DFT results

formula, symmetry, theory, remark, result, expt.
CaSrSb2As2, Pm, DFT-PBEsol, -, "density 5.454 g/cm³; average distance from each atom to its closest neighbor 2.875 angstrom; unit-cell edge length a 4.355 angstrom; b lattice parameter 4.222 angstrom; length of lattice vector c 8.862 angstrom; ∠(a, c) of the conventional cell 103.2 deg", -
InGaSb2O8, P-1, DFT (r2SCAN), -, density 6.678 g/cm³; average distance from each atom to its closest neighbor 1.985 angstrom; unit-cell edge length a 4.709 angstrom; b lattice parameter 5.622 angstrom; length of lattice vector c 5.649 angstrom; average nearest-neighbor distance around Ga (CN = 6) 2.016 angstrom, -
Al3 Bi3 In4 P4, "R3m, no. 160", DFT (r2SCAN), -, density 5.414 g/cm³; average distance from each atom to its closest neighbor 2.546 angstrom; unit-cell edge length a 4.300 angstrom; length of lattice vector c 74.19 angstrom; average distance from the Bi site to its 4 nearest neighbors 2.755 angstrom, -
Ga1 Hf1 Zr1, "P6₃/mmc, no. 194", DFT (r2SCAN), -, density 9.615 g/cm³; average distance from each atom to its closest neighbor 2.826 angstrom; unit-cell edge length a 4.818 angstrom; length of lattice vector c 5.833 angstrom; average distance from the Ga site to its 11 nearest neighbors 3.002 angstrom, -
ordered LaSb₀.₂₅As₀.₇₅, "Pm3̄m, no. 221", DFT-PBEsol, -, density 6.279 g/cm³; average distance from each atom to its closest neighbor 3.101 angstrom; unit-cell edge length a 6.202 angstrom; average nearest-neighbor distance around Sb (CN = 6) 3.101 angstrom; average nearest-neighbor distance around As (CN = 6) 3.101 angstrom, -
C4 Ti4 V3 Zr1, "R3m, no. 160", DFT (r2SCAN), -, density 5.208 g/cm³; average distance from each atom to its closest neighbor 2.060 angstrom; unit-cell edge length a 6.036 angstrom; length of lattice vector c 14.66 angstrom; average distance from the Zr site to its 3 nearest neighbors 2.292 angstrom, -
Al1 Lu3 N1, "Pm3̄m, no. 221", DFT (r2SCAN), -, density 9.528 g/cm³; average distance from each atom to its closest neighbor 2.501 angstrom; unit-cell edge length a 4.620 angstrom; average distance from the Lu site to its 2 nearest neighbors 2.310 angstrom, -
Al2Se3, R-3, DFT (r2SCAN), -, density 4.616 g/cm³; average distance from each atom to its closest neighbor 2.538 angstrom; unit-cell edge length a 6.354 angstrom; length of lattice vector c 17.96 angstrom; average distance from the Se site to its 4 nearest neighbors 2.559 angstrom, "Al2Se3 (defect wurtzite, P63mc): density = 3.91 g/cm³"
Bi2 S1 Se1 Te1, "P2₁/m, no. 11", r2SCAN+D3(BJ), -, "density 7.132 g/cm³; average distance from each atom to its closest neighbor 2.842 angstrom; unit-cell edge length a 7.227 angstrom; b lattice parameter 4.180 angstrom; length of lattice vector c 10.48 angstrom; ∠(a, c) of the conventional cell 105.1 deg", -
TiSSe, P21/m, r2SCAN+rVV10, -, "density 4.224 g/cm³; average distance from each atom to its closest neighbor 2.453 angstrom; unit-cell edge length a 5.980 angstrom; b lattice parameter 3.473 angstrom; length of lattice vector c 6.017 angstrom; ∠(a, c) of the conventional cell 90.86 deg", -
FeF4, Cmmm, rVV10, not the ground state, density 3.454 g/cm³; average distance from each atom to its closest neighbor 1.825 angstrom; unit-cell edge length a 5.972 angstrom; b lattice parameter 6.931 angstrom; length of lattice vector c 3.062 angstrom; average first-shell bond length around the F site 1.890 angstrom, -
Hf1 Si1 Ta1, "Ima2, no. 46", DFT (r2SCAN), -, density 12.52 g/cm³; average distance from each atom to its closest neighbor 2.651 angstrom; unit-cell edge length a 5.129 angstrom; b lattice parameter 6.336 angstrom; length of lattice vector c 6.325 angstrom; average distance from the Ta site to its 15 nearest neighbors 3.083 angstrom, -